Calculated properties

r²SCAN+rVV10 predicts that an O vacancy with added Cl near the interface of amorphous Al2O3 on monolayer MoS2 (1.5 Å into the amorphous Al2O3 from interface 1) (remark: one site in one model; includes a wider rearrangement of the stack; a lower structure may be missing; not checked against measurements) has a passivation reaction energy (exothermic negative), exchanging atoms with Cl2 gas molecules, Fermi level at mid-gap of monolayer MoS2 of -1.96 eV and a passivation reaction energy (negative if exothermic) from HCl, releasing 1/2 H2 (Fermi level at mid-gap of monolayer MoS2) of -1.00 eV.
rev-vdW-DF2 on r²SCAN+rVV10 geometries gives Y adatom on free-standing 1H-MoSe2 monolayer with a MoSe_3 vacancy cut from the upper face, one Mo removed with three of its Se neighbours (remark: not checked against measurements; assumes that the spin changes freely; leaving the opening costs more) an energy barrier for penetration through the sheet from above, measured from the landing site of 0.70 eV, an activation energy for passing through the sheet from below, starting from the landing site of 0.30 eV and a penetration barrier through the sheet from the most stable site of 0.93 eV.
RPBE predicts that grain boundary diffusion of Ge in bcc Mo along the Σ5(310)[001] symmetric tilt boundary (remark: the same calculation in r2SCAN missed its lab check) has a substitutional Ge energy relative to the most stable Ge site there of 0.00 eV and a relative stability of the Ge interstitial/interstitialcy (energy above the lowest-energy Ge state there) of 1.01 eV.
RPBE predicts that C diffusion along the coincidence interface of Ru(0001) with Ta-terminated WC-type TaN(0001) (16:13 heterointerface supercell, azimuthal angle 13.9°, misfit strain of 2.2% and 2.2% accommodated in TaN) (remark: the same calculation in r2SCAN missed its lab check; an idealized interface; metastable, as the host can rebuild around the defect) has a substitutional C energy relative to the most stable C site there of 2.63 eV.
HSE06 on r²SCAN geometries gives an O atom (bonded to 4 Zn; 3.18 Å from the defect) at an O vacancy with one H 3.2 Å away (charge -1; as H on metal; the missing O was bonded to 4 Zn; the metals nearest to the vacant site are Zn at 1.5 Å, Zn at 1.6 Å, Zn at 2.0 Å, Zn at 2.7 Å and Zn at 3.2 Å) in amorphous In-Zn mixed oxide with a molar In-to-Zn ratio of 1:3 (remark: such values missed their lab check; a learned potential made the glass; it may ionize in a larger cell; metals trap two of the electrons, and in HSE06 such forms are almost never as stable as charge +1) a ¹⁷O quadrupolar coupling constant C_Q of -2.56 MHz.
RPBE + transition-state theory with a kT/h prefactor gives a regular Si-O bond near the interface of SiO2 on GaN(1-100) (1.3 Å into the amorphous SiO2 from interface 1, total charge 0, reaction: among the atoms of Si-O + a free H atom, a step that forms O-H) (remark: one path at one site in one model; a more direct path may be much lower; not checked against measurements) a log10 of the forward rate constant (s⁻¹) from the ZPE-corrected barrier at 125 °C of 4.2 and a log10 of the forward rate constant (s⁻¹) from the ZPE-corrected barrier at 400 °C of 8.0.
DD-PBE0 on HSE06 geometries gives the gold–manganese complex (Au_{Si}–Mn_{i}) in diamond cubic Si (charge 0, spin 2, about Cs symmetry, nucleus: Si with 3 Si at 2.33 to 2.38 Å, 1 Au at 2.47 Å and 1 Mn at 2.73 Å, 2.73 Å from the atom with the most spin, mean of 2 alike) (remark: sensitive to the k-mesh) a net spin within the atom's Voronoi cell of -0.076 electrons.
RPBE + harmonic transition-state theory on rescaled r²SCAN geometries and vibrations gives diffusion of interstitial bromine in Ta2N (P-31m) (direction of highest diffusivity, in the (001) plane, exposed to Br2 at 1 bar, treated as a dilute solid solution with no compound precipitation) (remark: not checked against measurements; the lowest interstitial has a host atom off its site, which may take a high barrier to reach; in the undisturbed crystal it would dissolve less, bind to vacancies more strongly and perhaps move faster; the small cell strains the interstitial, raising its energy; the small cell strains the saddle, raising its energy; reaching this path from the most stable site may cost more) a log₁₀ of the permeability Φ (atoms m⁻¹ s⁻¹) at 100 °C of -98.1, a log₁₀ of the permeability Φ (atoms m⁻¹ s⁻¹) at 400 °C of -47.1 and a log₁₀ of the permeability Φ (atoms m⁻¹ s⁻¹) at 800 °C of -23.4.
RPBE//r²SCAN+rVV10 gives the etch step (*CH2)(*O)2SiF + CH3F(g) → (*CH2)(*O)SiF2 + *OCH3 (CH3F breaking the Si-O back bond; CH2 in place of one of the site's O neighbours) on (101)-oriented α-cristobalite SiO2 with 4.9 single surface silanol groups per square nanometer (supercell cross-section 1.63 nm²) (remark: r2SCAN+rVV10 missed its lab check on barriers; a lower path may exist) an activation energy E_a with respect to the adsorbed reactant state of 3.69 eV, a transition-state energy minus the sum of the isolated reactant energies of 3.63 eV and an E_a,rev of 1.97 eV.
r²SCAN predicts that Co on the Al site at the Σ11 (113)[1-10] symmetric tilt grain boundary in L1_2 Al3Sc (substitutional at the most compressed Al site, one solute per 1.11 nm²) (remark: not checked against measurements) has a bulk-to-segregation-site energy difference for the solute, substitutional in bulk Al3Sc as reference (negative = exothermic segregation) of 0.18 eV.
r²SCAN gives Cu substituting for Si at the 90° Si-core basal Shockley partial in SiC (P63mc) (4H polytype, Burgers vector 1/3⟨1-100⟩, line along ⟨11-20⟩, glide plane (0001), core structure: glide set, with the single-period reconstruction, one defect per 12.3 Å of line) (remark: this method missed its lab check in Si) a binding energy to the dislocation in charge state -1 (positive = attractive) of 2.79 eV, a binding energy to the dislocation in charge state +1 (positive = attractive) of 3.77 eV and a binding energy to the dislocation in charge state 0 (positive = attractive) of 2.92 eV.
TASK predicts that As vacancy close to the In0.5Ga0.5As(110)/Al2O3 interface (distance into In0.5Ga0.5As from interface 1 of 7.1 Å, interface 1 being the upper (110) face of In0.5Ga0.5As against Al2O3, neighbours 2 Ga + 2 In) (remark: one site in one model; the same calculation in HSE06 missed its lab check) has an E(+1/-1) − E_V, with E_V of In0.5Ga0.5As of 0.42 eV.
BEEF-vdW on rev-vdW-DF2 geometries gives an ordered monolayer of the carboxylic acid C5H10O2 (R-COOH → RCOO* + H*, R = butyl, H* on a surface anion) on bare RuO2(110) (2.55 molecules per nm², 1 per cell) (remark: not checked against measurements; r2SCAN+rVV10's magnetism here may be an artefact) a work function Φ of the uncoated substrate of 5.78 eV.
r²SCAN+rVV10 predicts that Zn_6 on Ru(0001) with 1 ML of H in fcc hollows (minimum-energy piled-up or vertical arrangement) has a r_min(Zn-Zn) within the cluster of 2.40 angstrom, a d_min(H_surf) of 1.94 angstrom, a sum of the Bader charges of the cluster atoms of 1.64 e, a net Hirshfeld spin moment of the cluster of 0.0 μB and an E_adh (vs. isolated cluster at its as-adsorbed geometry, positive if bound) of 5.86 eV.
HISS predicts that H interstitial adjacent to the In-terminated InAs(001)/Al2O3 interface (1.0 Å into the InAs from interface 2, the lower cation-terminated (001) face of InAs against Al2O3, bonded to 1 O at charge +1, bonded to 1 In at charge -1, Fermi level at the VBM of InAs, against H2 molecules) (remark: one site in one model; not converged with the cell's size; its depth differs with its charge; not checked against measurements) has a ΔH_f (q = -1) of 1.67 eV.
r²SCAN predicts that chromium at the silicon position (Cr_{Si}) in sinoite (Si2N2O) (total magnetic moment 3 μB for q = -3 and 4 μB for q = -4) (remark: one charge is never the lowest (negative U); the same atoms are lower as another defect; the spin is unsure; an unsure charge correction; one charge would lose its carrier to a band; such energies were too low in their lab check) has a vertical excitation energy from the defect level to the CBM, initial charge state -4 of 0.77 eV and an E_em for hole capture at q = -4 (vertical, if radiative) of 4.86 eV.